Relaxed structures from a DFT study of Fe on In's site at the P core of the 30° Shockley partial in InP (F-43m)

They can include metastable forms and reference structures, such as a clean host or a free molecule. Learned potentials proposed many of the starting structures, and made any amorphous part.

The defect in the dipole's cell (FeIn287P288, charge -2, net moment 3.3 μB), relaxed in r2SCAN:
576
Lattice="22.3452 -20.4671 0.9988 21.172 20.4671 -0.9253 0 0 16.707" pbc="T T T"
P 13.007 9.79 -0.406
In 27.561 7.237 -0.253
P 27.537 9.791 -0.251
In 15.436 10.631 -0.274
In 29.928 10.716 -0.332
P 17.896 6.384 -0.227
P 25.153 6.38 -0.194
In 20.315 7.225 -0.191
P 20.288 9.781 -0.205
In 22.704 10.628 -0.2
P 15.469 13.194 -0.247
P 22.708 13.184 -0.159
In 17.895 14.042 -0.169
In 25.122 14.028 -0.194
In 25.222 3.825 -0.135
P 17.969 16.601 -0.074
P 25.14 16.586 -0.111
In 20.394 17.468 -0.053
In 15.848 0.427 0.033
In 22.938 0.414 0.023
P 13.518 -0.502 0.136
In 27.995 -2.979 0.233
In 13.479 -3.072 0.294
P 30.529 -7.226 0.39
P 32.977 -3.738 0.368
Fe 11.181 -6.551 0.488
In 32.949 -6.318 0.484
P 11.227 -4.223 0.475
P 8.914 -7.226 0.633
In 6.365 -3.02 0.739
In 35.418 -2.924 0.851
P 6.4 -0.452 0.873
In 4.071 0.464 0.995
P 42.965 -0.44 1.102
In 40.571 0.426 1.169
P 4.409 3.001 1.246
P 35.621 -0.392 1.281
In 6.866 3.822 1.307
P 6.924 6.384 1.421
In 35.924 3.895 1.52
P 9.988 -0.676 1.628
P 35.964 6.444 1.558
In 9.362 7.204 1.616
P 11.891 2.913 1.718
P 33.52 3.128 1.69
In 31.148 7.302 1.703
P 31.132 9.837 1.73
In 11.796 10.674 1.664
In 14.3 3.818 1.844
P 14.245 6.379 1.763
P 28.766 6.388 1.829
P 16.656 9.785 1.825
In 26.32 10.63 1.838
In 28.827 3.831 1.889
P 21.528 6.376 1.904
In 16.669 7.226 1.851
In 23.94 7.224 1.894
P 23.909 9.779 1.885
In 19.077 10.632 1.882
P 19.097 13.191 1.922
P 26.328 13.183 1.876
In 21.515 14.042 1.938
P 31.263 -0.452 1.978
P 19.184 2.973 1.954
P 26.429 2.97 1.958
In 21.596 3.82 1.969
P 21.572 16.601 2.032
In 23.987 17.463 2.001
P 24.175 -0.442 2.108
In 12.245 0.396 2.137
In 19.34 0.421 2.133
In 26.575 0.417 2.07
P 16.944 -0.434 2.183
P 19.529 -17.481 2.299
In 21.936 -16.619 2.251
P 22.004 -14.061 2.336
In 24.421 -13.212 2.341
In 21.985 -6.394 2.338
P 21.925 -3.839 2.261
In 17.081 -2.991 2.294
In 24.338 -2.994 2.269
In 33.508 0.663 2.333
In 17.194 -13.186 2.399
P 24.443 -10.652 2.371
P 17.195 -10.635 2.426
In 19.6 -9.792 2.375
In 26.865 -9.808 2.416
P 19.574 -7.237 2.355
P 26.855 -7.248 2.384
In 14.672 -6.419 2.425
P 14.696 -3.856 2.398
P 29.231 -3.837 2.355
In 9.996 -3.169 2.426
In 31.652 -2.949 2.393
P 12.257 -7.214 2.467
In 29.277 -6.395 2.459
P 31.728 -10.685 2.56
In 12.36 -9.747 2.56
P 34.164 -7.216 2.6
In 7.577 -6.461 2.664
In 36.6 -6.397 2.829
P 7.575 -3.901 2.773
In 7.846 0.405 2.8
P 36.66 -3.837 2.922
In 39.109 -3.007 3.02
P 2.979 -0.442 3.102
P 39.371 -0.457 3.239
In 0.592 0.434 3.163
In 36.981 0.379 3.352
P 8.14 2.914 3.376
P 37.096 2.963 3.572
In 10.594 3.719 3.746
P 10.586 6.307 3.726
In 34.767 7.287 3.661
In 32.38 3.991 3.807
P 32.343 6.516 3.796
In 13.002 7.211 3.833
P 13.007 9.787 3.772
In 29.933 10.667 3.826
In 27.56 7.241 3.918
P 27.528 9.794 3.921
In 15.433 10.637 3.903
P 15.458 13.202 3.931
P 15.527 2.967 3.97
P 30.036 2.969 3.964
In 17.952 3.814 4.027
In 25.218 3.823 4.038
P 17.89 6.373 3.952
P 25.154 6.379 3.98
In 20.309 7.222 3.987
P 20.29 9.78 3.971
In 22.707 10.633 3.976
P 22.726 13.193 4.015
In 17.885 14.042 4.013
In 25.142 14.047 3.974
In 30.122 0.391 4.106
P 22.816 2.969 4.064
P 17.947 16.601 4.116
P 25.201 16.611 4.061
In 20.37 17.463 4.128
P 27.731 -0.451 4.197
P 20.58 -0.441 4.206
In 15.654 0.418 4.233
In 22.973 0.417 4.188
P 23.131 -17.474 4.338
In 25.554 -16.615 4.341
In 20.711 -2.994 4.344
In 18.315 -16.625 4.397
P 25.629 -14.056 4.434
In 20.793 -13.208 4.43
P 23.203 -7.243 4.434
In 18.349 -6.399 4.439
P 18.311 -3.843 4.375
P 25.562 -3.847 4.376
In 27.981 -2.993 4.418
P 13.22 -0.444 4.366
P 18.385 -14.063 4.474
In 28.056 -13.213 4.5
P 20.808 -10.648 4.461
P 28.091 -10.648 4.516
In 15.986 -9.793 4.524
In 23.222 -9.801 4.456
P 15.944 -7.244 4.494
In 25.623 -6.403 4.461
P 32.991 -3.727 4.542
In 13.468 -3.001 4.465
P 13.587 -10.64 4.609
In 30.519 -9.796 4.628
P 30.533 -7.221 4.567
In 11.139 -6.385 4.614
In 32.954 -6.311 4.659
P 11.057 -3.786 4.674
P 8.739 -7.253 4.787
In 6.452 -3.011 4.895
In 35.458 -2.967 5.023
P 6.744 -0.447 4.995
In 4.303 0.422 5.135
In 33.595 0.656 5.132
P 42.884 -0.443 5.292
In 40.495 0.43 5.373
P 4.447 2.979 5.411
P 35.843 -0.468 5.486
In 6.889 3.808 5.459
P 6.935 6.375 5.582
In 35.95 3.903 5.678
P 35.971 6.452 5.739
In 9.367 7.204 5.784
In 11.796 10.675 5.839
P 11.843 2.882 5.925
P 33.565 3.105 5.864
P 14.232 6.359 5.945
In 31.141 7.303 5.902
P 31.128 9.843 5.913
In 14.273 3.791 6.033
In 28.815 3.834 6.031
P 28.758 6.392 6.002
In 16.659 7.216 6.027
P 16.652 9.778 5.998
In 26.317 10.621 6.017
P 19.192 2.973 6.127
P 26.419 2.97 6.131
In 21.602 3.82 6.144
P 21.529 6.375 6.08
In 23.941 7.221 6.068
P 23.906 9.776 6.062
In 19.075 10.626 6.057
P 19.101 13.186 6.093
P 26.306 13.174 6.061
In 21.519 14.043 6.108
P 31.47 -0.38 6.181
P 21.58 16.602 6.195
In 23.994 17.474 6.157
P 16.966 -0.44 6.28
P 24.147 -0.447 6.301
In 19.359 0.421 6.268
In 26.537 0.416 6.271
In 21.921 -16.615 6.43
P 21.921 -3.841 6.447
P 19.511 -17.478 6.477
P 21.998 -14.057 6.514
In 24.413 -13.2 6.519
P 24.443 -10.642 6.547
P 19.568 -7.236 6.534
In 21.981 -6.396 6.517
P 14.705 -3.862 6.531
P 29.258 -3.814 6.529
In 17.094 -2.995 6.452
In 24.333 -2.998 6.45
In 17.202 -13.184 6.575
P 17.196 -10.632 6.608
In 19.603 -9.791 6.555
In 26.867 -9.799 6.595
P 26.864 -7.237 6.56
In 14.747 -6.419 6.596
In 29.289 -6.377 6.635
In 31.682 -2.904 6.569
In 12.1 0.392 6.559
P 31.729 -10.685 6.734
In 12.377 -9.82 6.702
P 12.35 -7.276 6.686
P 34.162 -7.216 6.777
In 7.541 -6.457 6.895
In 9.935 -3.112 6.899
In 36.597 -6.401 7.019
P 7.533 -3.909 6.996
P 36.648 -3.842 7.13
In 39.088 -2.992 7.21
P 3.009 -0.429 7.189
In 7.688 0.44 7.228
In 0.614 0.434 7.279
P 39.311 -0.438 7.463
In 36.919 0.461 7.608
P 8.092 2.962 7.579
P 9.935 -0.639 7.741
P 37.095 3.017 7.765
In 34.76 7.287 7.844
In 10.564 3.741 7.941
P 10.576 6.323 7.906
P 13.007 9.791 7.948
In 32.365 3.908 7.955
P 32.352 6.46 7.964
In 12.998 7.216 8.01
In 29.915 10.645 8.016
P 15.557 2.973 8.143
P 29.999 3.002 8.13
P 17.897 6.387 8.127
In 27.553 7.221 8.1
P 20.288 9.782 8.149
P 27.517 9.776 8.1
In 15.437 10.632 8.08
P 15.471 13.194 8.107
In 30.177 0.455 8.211
P 22.813 2.966 8.245
In 17.969 3.833 8.198
In 25.219 3.819 8.219
P 25.145 6.374 8.16
In 20.316 7.226 8.163
In 22.704 10.628 8.154
P 22.706 13.185 8.195
In 17.898 14.043 8.185
In 25.116 14.033 8.159
P 25.136 16.589 8.241
P 27.784 -0.434 8.343
P 17.969 16.601 8.279
In 20.395 17.468 8.301
P 20.534 -0.434 8.393
In 15.856 0.437 8.387
In 22.938 0.412 8.376
P 23.138 -17.475 8.502
In 25.563 -16.617 8.498
In 20.696 -2.987 8.523
P 13.521 -0.485 8.492
In 18.327 -16.614 8.584
P 25.632 -14.058 8.599
In 20.795 -13.203 8.611
P 20.813 -10.644 8.64
In 23.226 -9.798 8.635
P 23.208 -7.24 8.61
In 18.355 -6.392 8.626
In 25.628 -6.396 8.636
P 18.291 -3.834 8.558
P 25.574 -3.839 8.551
In 13.548 -3.043 8.646
In 27.994 -2.979 8.587
P 18.388 -14.054 8.655
In 28.062 -13.225 8.666
P 28.092 -10.657 8.689
In 15.98 -9.793 8.705
P 15.949 -7.237 8.695
P 30.529 -7.226 8.744
P 32.976 -3.738 8.722
P 13.571 -10.626 8.804
In 30.518 -9.801 8.803
In 11.181 -6.572 8.835
In 32.949 -6.318 8.837
P 11.225 -4.055 8.842
P 8.739 -7.282 8.975
In 6.356 -3.012 9.09
In 35.418 -2.923 9.205
P 6.398 -0.446 9.226
In 4.066 0.465 9.348
P 42.965 -0.44 9.456
In 40.571 0.426 9.523
P 35.62 -0.391 9.635
P 4.408 3.002 9.599
In 6.863 3.828 9.66
P 6.923 6.388 9.773
In 35.923 3.9 9.878
P 35.961 6.451 9.924
P 9.978 -0.648 9.987
P 33.52 3.131 10.045
In 9.362 7.205 9.97
In 11.796 10.674 10.018
P 11.893 2.918 10.072
P 14.246 6.382 10.117
In 31.148 7.295 10.06
P 31.132 9.837 10.09
In 14.303 3.822 10.198
In 28.828 3.83 10.243
P 28.764 6.388 10.184
In 16.67 7.227 10.206
In 23.94 7.224 10.249
P 16.657 9.787 10.179
P 23.909 9.78 10.24
In 19.078 10.633 10.237
In 26.32 10.627 10.199
P 26.314 13.182 10.234
P 31.264 -0.45 10.332
P 19.186 2.974 10.308
P 26.429 2.97 10.311
In 21.598 3.821 10.323
P 21.528 6.376 10.259
P 19.1 13.192 10.277
In 21.519 14.043 10.297
In 26.575 0.416 10.424
P 21.572 16.602 10.386
In 23.987 17.464 10.358
P 16.946 -0.43 10.538
P 24.175 -0.442 10.462
In 12.245 0.404 10.498
In 19.344 0.423 10.487
In 21.936 -16.619 10.604
P 21.925 -3.838 10.616
In 24.338 -2.994 10.623
P 19.529 -17.481 10.653
P 22.004 -14.06 10.689
In 24.421 -13.211 10.694
P 24.443 -10.651 10.724
In 19.602 -9.791 10.731
P 19.574 -7.236 10.714
P 26.854 -7.248 10.736
In 21.986 -6.394 10.693
P 29.231 -3.837 10.709
In 17.095 -2.986 10.653
In 31.652 -2.948 10.747
In 33.509 0.665 10.688
In 17.194 -13.186 10.755
P 17.195 -10.634 10.785
In 26.865 -9.808 10.769
In 14.747 -6.41 10.802
In 29.276 -6.395 10.812
P 14.705 -3.851 10.763
In 9.972 -3.115 10.837
P 31.728 -10.684 10.914
In 12.378 -9.81 10.929
P 12.352 -7.264 10.968
P 34.165 -7.216 10.953
In 7.548 -6.441 11.083
P 7.564 -3.888 11.13
In 36.601 -6.397 11.182
In 7.833 0.42 11.158
P 36.661 -3.837 11.275
In 39.109 -3.007 11.374
P 2.979 -0.441 11.457
In 0.591 0.434 11.517
P 39.371 -0.457 11.593
In 36.981 0.38 11.705
P 8.137 2.925 11.731
P 37.097 2.964 11.927
In 34.766 7.299 12.032
In 10.595 3.721 12.102
P 10.586 6.308 12.08
P 13.008 9.788 12.126
In 32.381 3.995 12.162
P 32.343 6.522 12.154
In 13.002 7.212 12.188
In 29.935 10.668 12.198
P 15.528 2.968 12.324
P 30.037 2.972 12.319
P 17.891 6.374 12.306
P 25.155 6.38 12.334
In 20.311 7.223 12.342
In 27.561 7.243 12.275
P 20.292 9.782 12.326
P 27.53 9.795 12.278
In 15.433 10.638 12.257
In 22.709 10.634 12.333
P 15.459 13.202 12.284
In 25.152 14.047 12.348
P 22.817 2.97 12.418
In 17.953 3.815 12.381
In 25.219 3.825 12.392
P 22.733 13.194 12.374
In 17.886 14.042 12.366
P 25.2 16.611 12.417
In 22.974 0.418 12.542
In 30.123 0.393 12.46
P 17.948 16.601 12.469
In 20.371 17.463 12.483
P 20.582 -0.439 12.561
P 27.732 -0.45 12.551
In 15.655 0.42 12.59
P 23.131 -17.474 12.691
In 25.553 -16.614 12.695
P 18.313 -3.841 12.736
P 25.563 -3.846 12.73
In 20.713 -2.992 12.7
P 13.221 -0.442 12.721
In 18.316 -16.624 12.751
P 18.386 -14.062 12.829
P 25.629 -14.056 12.787
In 20.793 -13.207 12.784
P 20.809 -10.647 12.817
In 23.223 -9.801 12.81
P 23.204 -7.243 12.788
In 18.36 -6.395 12.807
In 25.624 -6.403 12.814
In 13.471 -2.998 12.838
In 27.982 -2.992 12.772
In 28.056 -13.212 12.854
P 28.091 -10.648 12.869
In 15.988 -9.789 12.884
P 15.958 -7.24 12.884
P 30.533 -7.221 12.92
P 32.991 -3.726 12.896
P 13.584 -10.625 13.005
In 30.519 -9.795 12.982
In 32.954 -6.31 13.012
P 11.058 -3.779 13.043
In 11.144 -6.378 13.075
P 8.743 -7.252 13.162
In 6.45 -3.011 13.269
In 35.458 -2.967 13.376
P 6.743 -0.446 13.352
In 4.302 0.422 13.492
In 33.595 0.657 13.486
P 42.885 -0.443 13.647
In 40.495 0.43 13.727
P 35.842 -0.468 13.839
P 4.447 2.98 13.766
In 6.889 3.809 13.818
P 6.935 6.375 13.937
In 35.95 3.905 14.033
P 35.974 6.452 14.099
In 9.366 7.205 14.139
P 33.565 3.107 14.218
In 11.796 10.675 14.193
P 11.842 2.88 14.278
P 14.231 6.358 14.298
In 31.143 7.32 14.261
P 31.131 9.855 14.279
In 14.272 3.789 14.388
In 28.817 3.84 14.386
P 21.531 6.376 14.434
P 28.762 6.398 14.357
In 16.658 7.215 14.381
In 23.944 7.223 14.424
P 16.652 9.778 14.352
P 23.911 9.778 14.417
In 19.075 10.626 14.411
In 26.323 10.625 14.381
P 19.101 13.186 14.447
P 26.335 13.177 14.426
P 31.47 -0.379 14.535
P 19.192 2.974 14.481
P 26.421 2.973 14.485
In 21.603 3.821 14.498
In 21.518 14.042 14.463
P 21.58 16.602 14.55
In 23.995 17.472 14.516
P 16.967 -0.441 14.634
In 19.358 0.422 14.622
In 26.538 0.419 14.625
P 24.149 -0.445 14.655
P 19.511 -17.479 14.83
In 21.922 -16.615 14.784
P 21.923 -3.84 14.802
In 17.084 -2.997 14.811
In 24.334 -2.996 14.804
P 21.999 -14.057 14.867
In 17.202 -13.181 14.93
In 24.414 -13.2 14.873
P 24.444 -10.642 14.901
In 19.602 -9.791 14.911
In 26.868 -9.798 14.949
P 19.574 -7.236 14.897
P 26.865 -7.237 14.914
In 21.985 -6.395 14.874
P 14.7 -3.862 14.897
P 29.259 -3.814 14.882
In 31.682 -2.904 14.922
In 12.1 0.389 14.92
P 17.196 -10.63 14.968
In 14.69 -6.425 14.966
In 29.289 -6.377 14.989
P 31.729 -10.685 15.088
In 12.359 -9.734 15.088
P 34.162 -7.216 15.13
P 12.28 -7.194 15.192
In 7.59 -6.471 15.318
In 9.957 -3.148 15.303
In 36.597 -6.401 15.372
P 7.539 -3.917 15.354
P 36.648 -3.843 15.483
P 3.009 -0.43 15.545
In 39.088 -2.992 15.563
In 0.615 0.434 15.633
In 7.696 0.43 15.585
P 39.312 -0.439 15.817
P 8.095 2.956 15.933
In 36.92 0.458 15.96
P 9.941 -0.655 16.094
P 37.098 3.013 16.116
In 34.756 7.304 16.197
In 10.564 3.739 16.295
In 32.365 3.912 16.308
P 10.576 6.321 16.259
P 32.353 6.462 16.317
In 12.997 7.215 16.364
P 15.555 2.967 16.496
P 30 3.004 16.483
In 30.178 0.457 16.564
P 22.816 2.969 16.598
In 17.965 3.83 16.552
P 20.535 -0.434 16.746
P 27.785 -0.433 16.697
P 23.138 -17.475 16.856
In 18.328 -16.615 16.937
In 25.563 -16.617 16.853
P 18.29 -3.835 16.912
P 25.575 -3.838 16.905
In 20.694 -2.987 16.876
P 18.39 -14.056 17.008
P 25.632 -14.059 16.953
In 20.797 -13.203 16.964
In 28.063 -13.226 17.021
P 28.092 -10.658 17.044
P 20.815 -10.645 16.993
In 23.227 -9.798 16.989
P 15.938 -7.232 17.05
P 23.212 -7.24 16.965
In 18.34 -6.393 16.98
In 25.63 -6.396 16.99
In 15.969 -9.783 17.06
P 13.563 -10.615 17.16
In 30.518 -9.801 17.157
